Calculated properties

Ra3Sr3S5O (Cm)
functional: LDA
hole mass (harmonic mean over directions): 0.614 m_e

cubic Al1 Ba2 Bi1 O6 (Fm-3m, No. 225)
functional: HSE06
remark: doubtful
hole mass (harmonic mean over directions): 0.970 m_e

orthorhombic Ag2 As1 Cs4 P1 (Amm2, No. 38)
functional: r²SCAN+D4
hole mass (harmonic mean over directions): 1.182 m_e

orthorhombic As1 Ca1 Mg1 Sb1 Sr1 (Cmc2_1, No. 36)
functional: r²SCAN
remark: doubtful: two programs disagree under PBEsol
hole mass (harmonic mean over directions): 0.631 m_e

monoclinic Hf2 Se6 Ti1 (C2/m, No. 12)
functional: LAK
hole mass (harmonic mean over directions): 0.252 m_e

monoclinic Ag1 In1 Mg1 Te3 (Cm, No. 8)
functional: SCAN
remark: doubtful
hole mass (harmonic mean over directions): 0.616 m_e

monoclinic O6 Sb1 Sc1 Sr2 (C2/m, No. 12)
functional: r²SCAN
remark: doubtful
hole mass (harmonic mean over directions): 1.942 m_e

Ti2Os3P2 (R3m)
functional: r²SCAN
remark: doubtful: the gap is so narrow that the bands may be inverted
hole mass (harmonic mean over directions): 0.268 m_e

rhombohedral Mg6 S2 Se5 Zn1 (R3m, No. 160)
functional: PBEsol
hole mass (harmonic mean over directions): 0.489 m_e
shear modulus (Hill average): 17.15 GPa
Young's modulus (Hill average): 46.38 GPa
elastic constant C11: 80.70 GPa
elastic constant C12: 39.98 GPa

rhombohedral In2 Mg1 O6 Si1 (R3, No. 146)
functional: MVS
hole mass (harmonic mean over directions): 4.337 m_e

Mg2In2S2Se3 (P-3m1)
functional: r²SCAN+D3(BJ)-ATM
hole mass (harmonic mean over directions): 0.611 m_e

orthorhombic Ag3 S2 Se2 V1 (Cmm2, No. 35)
functional: LDA
hole mass (harmonic mean over directions): 0.671 m_e

Cs2K2BeBi2 (R3m)
functional: r²SCAN
remark: doubtful
hole mass (harmonic mean over directions): 1.903 m_e

tetragonal Ge3 Si1 (P-4m2, No. 115), at 2 GPa
functional: LDA
remark: doubtful: the gap is so narrow that the bands may be inverted
hole mass (harmonic mean over directions): 0.089 m_e

orthorhombic Br3 Cl2 Nb1 Rb2 Se1 (Fmm2, No. 42)
functional: r²SCAN
remark: doubtful
hole mass (harmonic mean over directions): 1.250 m_e

rhombohedral As2 Ba3 H3 Sb1 Zn3 (R3, No. 146)
functional: PBEsol
hole mass (harmonic mean over directions): 1.429 m_e
shear modulus (Hill average): 35.96 GPa
Young's modulus (Hill average): 87.19 GPa
elastic constant C11: 119.0 GPa
elastic constant C12: 30.46 GPa

rhombohedral Al1 Ga1 Mg3 S6 (R3m, No. 160)
functional: r²SCAN
hole mass (harmonic mean over directions): 0.877 m_e

Ca2Sc2O5 (P4/mmm)
functional: SCAN+rVV10
remark: doubtful
hole mass (harmonic mean over directions): 1.156 m_e

tetragonal Ag2 Be1 S4 Si1 (I-4, No. 82)
functional: PBEsol
hole mass (harmonic mean over directions): 0.890 m_e
shear modulus (Hill average): 24.81 GPa
Young's modulus (Hill average): 67.43 GPa
elastic constant C11: 108.8 GPa
elastic constant C12: 70.96 GPa

monoclinic Ca3 I2 Mg1 P1 Sb1 (Pm, No. 6)
functional: r²SCAN
hole mass (harmonic mean over directions): 0.549 m_e

MgSeO4 (Pmn21)
functional: MN12-L
hole mass (harmonic mean over directions): 2.453 m_e

tetragonal Cu2 Hf1 Se4 Zn1 (I-42m, No. 121)
functional: r²SCAN+SOC
remark: doubtful
hole mass (harmonic mean over directions): 1.979 m_e

tetragonal Au1 B1 Se2 (I-42d, No. 122)
functional: r²SCAN
remark: doubtful
hole mass (harmonic mean over directions): 0.557 m_e

tetragonal As1 Ca4 Cl1 S2 (I4/mmm, No. 139)
functional: vdW-DF
hole mass (harmonic mean over directions): 0.582 m_e